First-principles data

formula, symmetry, case, method, remark, result
antifluorite K2Te(111) surface, -, 14.3 Å film, HSE06@PBE, -, valence band maximum below the vacuum level 4.0 eV
In4ZnCdO8, F-43m, -, GGA-PBE, -, calculated largest Eg near the Fermi energy 1.171 eV; calculated HOMO-LUMO gap 1.171 eV
ZrHf2Se3Te3, -, "As dopant on a Te site (As_Te) (site 1 of 3) in a sheet, 16.7% As", GGA-PBEsol, -, thickness between the outermost atoms 3.707 Å; average distance from the dopant site to its 3 nearest neighbors 2.624 Å; relative variation of the area per atom -1.129 %
Li4H8O4Br3Cl, Pm, -, SevenNet-0 (machine-learned potential), -, bulk modulus B 24 GPa
alpha-RbAlF4, P4/mbm, "Zn substituting for Al, 1 in 4", GGA-PBE, -, substitution energy E_sub 7.7 eV
Cd2BaP2(10-11) surface, P-3m1, 6.9 Å film, PBE+D4, doubtful: it includes the strain energy of another functional's geometry, surface energy per unit area 0.5 J/m2
InScO3(0001) surface, R-3, 19.2 Å film, GGA-PBEsol, -, average nearest-neighbour interatomic distance 2.061 Å; film thickness (nucleus to nucleus) 16.95 Å; minimum nearest-neighbour distance 1.979 Å
CdMgI4, C2/m, "isolated sheet, 2 layers", PBE0@PBE, -, calculated lowest direct bandgap 4.202 eV
Si4GeC3, P-43m, "neutral Si vacancy defect (v_Si), 32-atom cell", GGA-PBEsol, -, average outward movement of the atoms coordinating the defect site -0.424 Å; largest atomic shift in the host crystal 1.745 Å
PtK2H4, I4/mmm, -, PET-OMat-S (machine-learned potential), -, mean atomic volume 19 Å³ per atom
InBr, Cmcm, "S dopant on a Br site (S_Br), 12.5% S", rev-vdW-DF2, -, lattice constant a 4.655 Å; lattice parameter b 12.22 Å; unit cell dimension c 4.226 Å; average distance from the dopant site to its 5 nearest neighbors 2.874 Å; lattice volume change on a per-atom basis -6.695 %
Y3SiF5, P-62m, "neutral F vacancy defect (v_F) (2-fold site), 27-atom cell, from the pure elements", GGA-PBE, doubtful: it includes the strain energy of another functional's geometry, formation enthalpy 5.6 eV
GaTe, -, isolated sheet, revPBE, -, valence band maximum below the vacuum level 5.0 eV
Al4GaP3Sb2(11-20) surface, R3m, 6.1 Å film, GGA-PBEsol, -, EA 5.1 eV
cubic GaN, -, "Ge dopant on a Ga site (Ge_Ga), 1 in 27", AM05, doubtful: it includes the strain energy of another functional's geometry, substitution energy E_sub 2.0 eV
TiCo(110) surface, Pm-3m, 8.3 Å film, GGA-PBEsol, doubtful, N(E) within ~0.2 eV of EF 0.878 states/eV per atom
HfZr2CN2, Imm2, "(010) surface, 6.9 Å film", GGA-PBE, -, average nearest-neighbour interatomic distance 2.243 Å; film thickness (nucleus to nucleus) 4.720 Å; minimum nearest-neighbour distance 2.167 Å
rock-salt NbC, Fm-3m, -, rVV10, doubtful, N(E) within ~0.4 eV of EF 0.390 states/eV per atom
In2YN3(001) surface, Immm, 14.9 Å film, GGA-PBE, -, work function φ 4.8 eV
Zn3Cd2MgO6, Cm, "neutral Cd vacancy defect (v_Cd) (site 2 of 2), 36-atom cell, from the pure elements", SevenNet-0 (machine-learned potential), -, formation enthalpy 4.0 eV
Mg6SeSTe4, Cm, -, r2SCAN meta-GGA, doubtful, effective mass of electrons 0.26 m₀
Sr2HfTiO6, Fm-3m, -, GGA-PBE, -, density 6.275 g/cm3; average nearest-neighbour interatomic distance 2.157 Å; lattice constant a 8.076 Å; average nearest-neighbor distance around Ti (CN = 6) 1.971 Å; average nearest-neighbor distance around Hf (CN = 6) 2.067 Å
antifluorite Li2Se, Fm-3m, -, SCAN, -, calculated E_gap 3.5 eV
CuAgLi4Sb2(11-20) surface, R3m, 11.5 Å film, GGA-PBE, -, surface energy per unit area 0.5 J/m2